Q: What does r²SCAN+rVV10 give for amorphous Ti29Nb26Ga23Pb22 oxide (remark: a learned potential made the glass)?
A: The gravimetric density is 5.437 g/cm³, the elastic modulus (E) is 67.4 GPa, the cation coordination number (mean) is 5.35, the average nearest-neighbor bond length is 2.087 angstrom and the energy of formation ΔE_f is -2.58 eV atom⁻¹.

Task: estimate the r²SCAN+rVV10 result for non-crystalline Si14Te86 (remark: a learned potential made the glass).
Answer: gravimetric density 5.192 g/cm³, elastic modulus (E) 18.8 GPa, mean coordination number (MCN) 2.40, average nearest-neighbor bond length 2.695 angstrom and energy of formation ΔE_f 0.0769 eV atom⁻¹